## Ba$_2$Bi$_3$Ca$_4$F$_2$ (I4/mmm)
r²SCAN+rVV10 results
nearest neighbours (Ca–F): 2.46 Å
nearest neighbours (Ba–F): 3.15 Å
nearest neighbours (Ca–Bi): 3.26 Å

## Ba$_2$Cu$_5$Pt$_5$ (Pmmm)
r2SCAN results
nearest neighbours (Cu–Cu): 2.53 Å
nearest neighbours (Pt–Cu): 2.58 Å
nearest neighbours (Ba–Cu): 3.10 Å

## K$_4$O$_5$Pu (P$\bar{1}$)
r2SCAN results
nearest neighbours (Pu–O): 1.98 Å
nearest neighbours (K–O): 2.61 Å

## BMnNb (Pmma)
r2SCAN results
nearest neighbours (B–B): 1.89 Å
nearest neighbours (Mn–B): 2.17 Å
nearest neighbours (Nb–B): 2.40 Å

## BiSc$_6$Te$_5$ (C2/m)
r²SCAN+rVV10 results
nearest neighbours (Sc–Te): 2.92 Å
nearest neighbours (Bi–Sc): 2.95 Å

## CeRhSe3 (Pnma)
r2SCAN results
nearest neighbours (Rh–Se): 2.47 Å
nearest neighbours (Ce–Se): 3.06 Å

## InO$_6$RuSr$_2$ (Fm$\bar{3}$m)
r2SCAN results
nearest neighbours (Ru–O): 1.93 Å
nearest neighbours (In–O): 2.10 Å
nearest neighbours (Sr–O): 2.86 Å

## PbRbS$_4$V (P2$_1$/m)
r²SCAN+rVV10 results
nearest neighbours (V–S): 2.14 Å
nearest neighbours (Pb–S): 2.89 Å
nearest neighbours (Rb–S): 3.34 Å

## FeHf$_6$Pt$_2$ (Amm2)
r2SCAN results
nearest neighbours (Hf–Fe): 2.49 Å
nearest neighbours (Hf–Pt): 2.76 Å

## lithium molybdate(IV) (Li$_2$MoO$_3$) (C2/m)
r²SCAN+U results
nearest neighbours (Mo–O): 1.98 Å
nearest neighbours (Li–O): 2.12 Å

## AlGd$_3$MgS$_7$ (P6$_3$)
r2SCAN results
nearest neighbours (Al–S): 2.23 Å
nearest neighbours (Mg–S): 2.53 Å
nearest neighbours (Gd–S): 2.78 Å

## K2Hg3Sn2S8 (Aea2)
r²SCAN+rVV10 results
nearest neighbours (Sn–S): 2.35 Å
nearest neighbours (Hg–S): 2.36 Å
nearest neighbours (K–S): 3.20 Å